At the r²SCAN level, MgHf2N3 in Pnma shows a volume-normalised absorption cross-section of a small spherical particle in water over 400–700 nm of 27 μm²/μm³ and a volume-normalised absorption cross-section of a small spherical particle in water over 700–1350 nm of 14 μm²/μm³. At the r²SCAN+rVV10 level, orthorhombic rubidium indium telluride RbInTe in Cmcm, orthorhombic shows a volume-normalised absorption cross-section of a small spherical particle in water over 400–700 nm of 6.1 μm²/μm³ and a volume-normalised absorption cross-section of a small spherical particle in water over 700–1350 nm of 8.5 μm²/μm³. At the r²SCAN level, tetragonal intermetallic LaNi4Ga8 in I4/mmm, tetragonal shows a volume-normalised absorption cross-section of a small spherical particle in water over 400–700 nm of 13 μm²/μm³ and a volume-normalised absorption cross-section of a small spherical particle in water over 700–1350 nm of 5.1 μm²/μm³. At the r²SCAN level, trigonal intermetallic Sc2ZrRu3 in P-3m1, trigonal shows a volume-normalised absorption cross-section of a small spherical particle in water over 400–700 nm of 12 μm²/μm³ and a volume-normalised absorption cross-section of a small spherical particle in water over 700–1350 nm of 9.0 μm²/μm³. At the r²SCAN level, hexagonal scandium titanium boride Sc2TiB6 in P6/mmm, hexagonal shows a volume-normalised absorption cross-section of a small spherical particle in water over 400–700 nm of 13 μm²/μm³ and a volume-normalised absorption cross-section of a small spherical particle in water over 700–1350 nm of 12 μm²/μm³. According to r²SCAN, rhombohedral calcium rhodium germanide CaRh3Ge7 in R-3c, rhombohedral has a volume-normalised absorption cross-section of a small spherical particle in water over 400–700 nm of 11 μm²/μm³ and a volume-normalised absorption cross-section of a small spherical particle in water over 700–1350 nm of 3.9 μm²/μm³. According to r²SCAN, tetragonal intermetallic ScMgZr in P4/nmm, tetragonal has a volume-normalised absorption cross-section of a small spherical particle in water over 400–700 nm of 15 μm²/μm³ and a volume-normalised absorption cross-section of a small spherical particle in water over 700–1350 nm of 4.4 μm²/μm³. According to r²SCAN, orthorhombic ScCo2SiC in Cmcm, orthorhombic has a volume-normalised absorption cross-section of a small spherical particle in water over 400–700 nm of 13 μm²/μm³ and a volume-normalised absorption cross-section of a small spherical particle in water over 700–1350 nm of 4.4 μm²/μm³. According to r²SCAN, tetragonal intermetallic RhPdGa2 in P4/mmm, tetragonal has a volume-normalised absorption cross-section of a small spherical particle in water over 400–700 nm of 18 μm²/μm³ and a volume-normalised absorption cross-section of a small spherical particle in water over 700–1350 nm of 6.6 μm²/μm³. According to r²SCAN, Hf4CO in I41md has a volume-normalised absorption cross-section of a small spherical particle in water over 400–700 nm of 17 μm²/μm³ and a volume-normalised absorption cross-section of a small spherical particle in water over 700–1350 nm of 7.1 μm²/μm³. According to r²SCAN, rhombohedral rhodium zinc silicide Rh4Zn3Si in R-3m, rhombohedral has a volume-normalised absorption cross-section of a small spherical particle in water over 400–700 nm of 17 μm²/μm³ and a volume-normalised absorption cross-section of a small spherical particle in water over 700–1350 nm of 7.5 μm²/μm³. According to r²SCAN, orthorhombic ruthenium aluminum silicide Ru6Al5Si in Cmmm, orthorhombic has a volume-normalised absorption cross-section of a small spherical particle in water over 400–700 nm of 25 μm²/μm³ and a volume-normalised absorption cross-section of a small spherical particle in water over 700–1350 nm of 4.1 μm²/μm³. At the r²SCAN level, Hf12Al3Sn in P4/mmm shows a volume-normalised absorption cross-section of a small spherical particle in water over 400–700 nm of 14 μm²/μm³ and a volume-normalised absorption cross-section of a small spherical particle in water over 700–1350 nm of 4.2 μm²/μm³. At the r²SCAN level, tetragonal LaRhAsF in P4/nmm, tetragonal shows a volume-normalised absorption cross-section of a small spherical particle in water over 400–700 nm of 15 μm²/μm³ and a volume-normalised absorption cross-section of a small spherical particle in water over 700–1350 nm of 5.5 μm²/μm³. At the r²SCAN level, tetragonal intermetallic RuAgZn in P4/nmm, tetragonal shows a volume-normalised absorption cross-section of a small spherical particle in water over 400–700 nm of 11 μm²/μm³ and a volume-normalised absorption cross-section of a small spherical particle in water over 700–1350 nm of 3.1 μm²/μm³. At the r²SCAN level, tetragonal intermetallic La2RhIrGa in P4/nmm, tetragonal shows a volume-normalised absorption cross-section of a small spherical particle in water over 400–700 nm of 14 μm²/μm³ and a volume-normalised absorption cross-section of a small spherical particle in water over 700–1350 nm of 4.1 μm²/μm³. At the r²SCAN level, Cr2SiB2 in Cmmm shows a volume-normalised absorption cross-section of a small spherical particle in water over 400–700 nm of 12 μm²/μm³ and a volume-normalised absorption cross-section of a small spherical particle in water over 700–1350 nm of 3.4 μm²/μm³. According to r²SCAN, SrPdIn2Si in I4mm has a volume-normalised absorption cross-section of a small spherical particle in water over 400–700 nm of 13 μm²/μm³ and a volume-normalised absorption cross-section of a small spherical particle in water over 700–1350 nm of 7.5 μm²/μm³. According to r²SCAN, CaGeSi in R-3m has a volume-normalised absorption cross-section of a small spherical particle in water over 400–700 nm of 7.2 μm²/μm³ and a volume-normalised absorption cross-section of a small spherical particle in water over 700–1350 nm of 1.5 μm²/μm³. According to r²SCAN, tetragonal intermetallic Ti2NiZn in P4mm, tetragonal has a volume-normalised absorption cross-section of a small spherical particle in water over 400–700 nm of 12 μm²/μm³ and a volume-normalised absorption cross-section of a small spherical particle in water over 700–1350 nm of 4.2 μm²/μm³. According to r²SCAN+rVV10, monoclinic Ba4SnTeBr2 in P2/m, monoclinic has a volume-normalised absorption cross-section of a small spherical particle in water over 400–700 nm of 13 μm²/μm³ and a volume-normalised absorption cross-section of a small spherical particle in water over 700–1350 nm of 6.6 μm²/μm³. According to r²SCAN, Cu3Au-type Pt3Pb has a volume-normalised absorption cross-section of a small spherical particle in water over 400–700 nm of 7.5 μm²/μm³ and a volume-normalised absorption cross-section of a small spherical particle in water over 700–1350 nm of 2.2 μm²/μm³. According to r²SCAN+rVV10, trigonal Ti3Te4Se2 in P3m1, trigonal has a volume-normalised absorption cross-section of a small spherical particle in water over 400–700 nm of 14 μm²/μm³ and a volume-normalised absorption cross-section of a small spherical particle in water over 700–1350 nm of 6.4 μm²/μm³. According to r²SCAN, tetragonal intermetallic HfZrPdAg in P4mm, tetragonal has a volume-normalised absorption cross-section of a small spherical particle in water over 400–700 nm of 14 μm²/μm³ and a volume-normalised absorption cross-section of a small spherical particle in water over 700–1350 nm of 4.2 μm²/μm³. According to r²SCAN, Ca3Ag2In9 in Immm has a volume-normalised absorption cross-section of a small spherical particle in water over 400–700 nm of 11 μm²/μm³ and a volume-normalised absorption cross-section of a small spherical particle in water over 700–1350 nm of 3.4 μm²/μm³. According to r²SCAN+rVV10, monoclinic La4PCl5 in C2/m, monoclinic has a volume-normalised absorption cross-section of a small spherical particle in water over 400–700 nm of 24 μm²/μm³ and a volume-normalised absorption cross-section of a small spherical particle in water over 700–1350 nm of 14 μm²/μm³. At the r²SCAN level, trigonal intermetallic Zr2Rh3Cu in P-3m1, trigonal shows a volume-normalised absorption cross-section of a small spherical particle in water over 400–700 nm of 11 μm²/μm³ and a volume-normalised absorption cross-section of a small spherical particle in water over 700–1350 nm of 5.2 μm²/μm³. According to r²SCAN, orthorhombic Ni3SiP in Pmc2_1, orthorhombic has a volume-normalised absorption cross-section of a small spherical particle in water over 400–700 nm of 17 μm²/μm³ and a volume-normalised absorption cross-section of a small spherical particle in water over 700–1350 nm of 5.4 μm²/μm³. At the r²SCAN level, La3IrPd2 in Cmmm shows a volume-normalised absorption cross-section of a small spherical particle in water over 400–700 nm of 16 μm²/μm³ and a volume-normalised absorption cross-section of a small spherical particle in water over 700–1350 nm of 7.0 μm²/μm³. At the r²SCAN+rVV10 level, Y3SbAs2 in P-3m1 shows a volume-normalised absorption cross-section of a small spherical particle in water over 400–700 nm of 12 μm²/μm³ and a volume-normalised absorption cross-section of a small spherical particle in water over 700–1350 nm of 4.9 μm²/μm³. At the r²SCAN level, cubic intermetallic TaVRuGa in F-43m, cubic shows a volume-normalised absorption cross-section of a small spherical particle in water over 400–700 nm of 5.4 μm²/μm³ and a volume-normalised absorption cross-section of a small spherical particle in water over 700–1350 nm of 0.54 μm²/μm³. At the r²SCAN level, orthorhombic intermetallic Sc3Cu4Sn4 in Immm, orthorhombic shows a volume-normalised absorption cross-section of a small spherical particle in water over 400–700 nm of 13 μm²/μm³ and a volume-normalised absorption cross-section of a small spherical particle in water over 700–1350 nm of 4.5 μm²/μm³.